crystal & symmetry & method & result \\
\hline
CuWO$_{4}$ & P$\bar{1}$, no. 2 & r²SCAN+U & Cu-projected spin moment magnitude from a calculation with spin-orbit coupling 0.72 Bohr magnetons \\
Y$_{2}$ScTe$_{2}$ & P4/mbm, no. 127 & r²SCAN+rVV10 & Sc-projected spin moment magnitude from a calculation with spin-orbit coupling 0.54 Bohr magnetons \\
KHg$_{2}$MnCl$_{8}$ & P$\bar{1}$, no. 2 & r²SCAN+U+rVV10 & Mn-projected spin moment magnitude from a calculation with spin-orbit coupling 3.74 Bohr magnetons \\
PuGa & Immm & r²SCAN & Pu-projected spin moment magnitude from a calculation with spin-orbit coupling 4.90 Bohr magnetons; spin contribution to the total magnetic moment with SOC 5.27 μB per formula unit \\
K$_{7}$Fe$_{4}$Te$_{8}$ & Cc, no. 9 & r²SCAN+rVV10 & Fe-projected spin moment magnitude from a calculation with spin-orbit coupling 3.23 Bohr magnetons; spin contribution to the total magnetic moment with SOC 7.00 μB per formula unit \\
CeTeI & Pmmn, no. 59 & r²SCAN+rVV10 & Ce-projected spin moment magnitude from a calculation with spin-orbit coupling 1.03 Bohr magnetons \\
UP2O7 & Pna21 & r²SCAN+U & U-projected spin moment magnitude from a calculation with spin-orbit coupling 1.60 Bohr magnetons \\
NaCr$_{2}$CmO$_{8}$ & I$\bar{4}$m2, no. 119 & r²SCAN & magnitude of the Cm spin magnetic moment with spin-orbit coupling 6.23 Bohr magnetons \\
Ta$_{2}$CrMn & Fm$\bar{3}$m, no. 225 & r²SCAN & Ta-projected spin moment magnitude from a calculation with spin-orbit coupling 0.19 Bohr magnetons; Cr-projected spin moment magnitude from a calculation with spin-orbit coupling 0.70 Bohr magnetons; Mn-projected spin moment magnitude from a calculation with spin-orbit coupling 0.59 Bohr magnetons; spin contribution to the total magnetic moment with SOC 0.74 μB per formula unit \\
Sr$_{5}$Pa$_{3}$O$_{12}$ & P$\bar{6}$2m, no. 189 & r²SCAN & Pa-projected spin moment magnitude from a calculation with spin-orbit coupling 0.20 Bohr magnetons; spin contribution to the total magnetic moment with SOC 0.85 μB per formula unit \\
Hf2Fe3Sn & P63/mmc & r²SCAN & Fe-projected spin moment magnitude from a calculation with spin-orbit coupling 2.42 Bohr magnetons \\
CrPt$_{2}$Cu & Pmmm, no. 47 & r²SCAN & Cr-projected spin moment magnitude from a calculation with spin-orbit coupling 2.93 Bohr magnetons \\
SrFeSn(PO$_{4}$)$_{3}$ & R$\bar{3}$, no. 148 & r²SCAN+U & Fe-projected spin moment magnitude from a calculation with spin-orbit coupling 4.08 Bohr magnetons \\
cubic perovskite TlMnF$_{3}$ & - & r²SCAN+U & Mn-projected spin moment magnitude from a calculation with spin-orbit coupling 4.26 Bohr magnetons \\
FeIr2Pd & R3m & r²SCAN & Fe-projected spin moment magnitude from a calculation with spin-orbit coupling 3.01 Bohr magnetons \\
TiVWMo & F$\bar{4}$3m, no. 216 & r²SCAN & V-projected spin moment magnitude from a calculation with spin-orbit coupling 1.29 Bohr magnetons \\